First-principles data

* thermal ALD of IrAl on Al/Ir-terminated IrAl(110) using Ir(CH$_{2}$CHCH$_{2}$)$_{3}$, AlI$_{3}$ and H$_{2}$ in sequence, doses: 10 Pa for 2 s then 100 Pa for 10 s then 100 Pa for 10 s, with 5 s purges: a mean-field microkinetic model on r2SCAN+rVV10//rev-vdW-DF2 (worse than guessing on published processes) (remark: this model missed its lab check; the model has no sink for the precursor's carbon, so any that stays limits growth; no sign that the precursor is stable) upper temperature limit of the ALD window (scanned from 50 to 400 °C) 400 °C
* gas-phase reaction Zr(MeCp)Et3 → Zr(MeCp)Et2 + Et: a collision-limit estimate on CCSD(T)//PBE0-D3(BJ) (remark: not checked against measurements) log10 of the upper-bound first-order rate constant (s⁻¹) in the high-pressure limit at 200 °C -9.5, log10 of the upper-bound first-order rate constant (s⁻¹) in the high-pressure limit at 300 °C -4.4, log10 of the upper-bound first-order rate constant (s⁻¹) in the high-pressure limit at 400 °C -0.8